First-principles data

monoclinic Te9V2 (space group C2/c) | r2SCAN+rVV10 (remark: without LO-TO splitting) | ω_max(Γ) 260 cm-1
orthorhombic As3BiGa4 (space group Amm2) | r2SCAN+rVV10 (remark: without LO-TO splitting) | ω_max(Γ) 260 cm-1
rhombohedral InSbSe2 (space group R-3m) | r2SCAN+rVV10 (remark: without LO-TO splitting) | ω_max(Γ) 144 cm-1
Sr2PtRuO6 (space group C2/m) | r2SCAN meta-GGA (remark: without LO-TO splitting) | ω_max(Γ) 723 cm-1
tetragonal Ag4O4Si (space group P42/n) | r2SCAN meta-GGA (remark: without LO-TO splitting) | ω_max(Γ) 885 cm-1
hexagonal PSr (space group P-62m) | r2SCAN+rVV10 (remark: without LO-TO splitting) | ω_max(Γ) 429 cm-1
orthorhombic CuF6Sr2 (space group Cmce) | r2SCAN meta-GGA (remark: without LO-TO splitting) | ω_max(Γ) 515 cm-1
hexagonal H3MnRb (space group P63/mmc) | r2SCAN meta-GGA (remark: has imaginary modes; without LO-TO splitting) | ω_max(Γ) 1144 cm-1
TmZn2 (space group Imma) | r2SCAN meta-GGA (remark: without LO-TO splitting) | ω_max(Γ) 212 cm-1
triclinic CuMgO7P2 (space group P-1) | r2SCAN meta-GGA (remark: without LO-TO splitting) | ω_max(Γ) 1190 cm-1
BaMg(CO3)2 (space group R-3m) | r2SCAN meta-GGA (remark: has imaginary modes; without LO-TO splitting) | ω_max(Γ) 1462 cm-1
trigonal GeInO3 (space group P-31m) | r2SCAN meta-GGA (remark: without LO-TO splitting) | ω_max(Γ) 772 cm-1
orthorhombic NaO3Os (space group Pnma) | r2SCAN meta-GGA (remark: without LO-TO splitting) | ω_max(Γ) 810 cm-1
tetragonal Ag2CuTe4V (space group P-42m) | r2SCAN+rVV10 (remark: without LO-TO splitting) | ω_max(Γ) 276 cm-1
CuSbAs2 (space group I-42d) | r2SCAN+rVV10 (remark: without LO-TO splitting) | ω_max(Γ) 236 cm-1
orthorhombic ClOV (space group Pmmn) | r2SCAN+U+rVV10 (remark: without LO-TO splitting) | ω_max(Γ) 619 cm-1
tetragonal MgPRb (space group P4/nmm) | r2SCAN+rVV10 (remark: without LO-TO splitting) | ω_max(Γ) 341 cm-1
monoclinic Ga2O7Ti2 (space group P21/c) | r2SCAN meta-GGA (remark: without LO-TO splitting) | ω_max(Γ) 1011 cm-1
monoclinic LiBH4·H2O (space group P21/c) | r2SCAN+rVV10 (remark: without LO-TO splitting) | ω_max(Γ) 3595 cm-1
alpha-Li3Sb | r2SCAN meta-GGA (remark: without LO-TO splitting) | ω_max(Γ) 427 cm-1
monoclinic BaLa2O7W (space group P21/c) | r2SCAN meta-GGA (remark: without LO-TO splitting) | ω_max(Γ) 791 cm-1
tetragonal FeLiO6Se2 (space group I-42d) | r2SCAN+U (remark: without LO-TO splitting) | ω_max(Γ) 849 cm-1
MgMnO2 (space group R-3m) | r2SCAN+U (remark: without LO-TO splitting) | ω_max(Γ) 545 cm-1
AuIr5S8 (space group F-43m) | r2SCAN meta-GGA (remark: without LO-TO splitting) | ω_max(Γ) 427 cm-1